{"formula": "reduced-density amorphous InGaZnO₄ (ρ = 5.53 g cm⁻³)", "case": "O atom (bonded to 2 In and 1 Zn; 2.84 Å from the defect) at an O vacancy holding one H (charge +1; as H on metal; the missing O was bonded to 1 In, 1 Ga and 2 Zn; nearest metals Ga at 1.9 Å, Zn at 2.0 Å, In at 2.3 Å, Zn at 2.6 Å and Ga at 3.5 Å)", "xc": "r²SCAN", "remark": "such values missed their lab check; a learned potential made the glass", "nuclear quadrupole coupling constant C_Q of ¹⁷O [MHz]": 5.34, "EFG asymmetry parameter η": 0.76}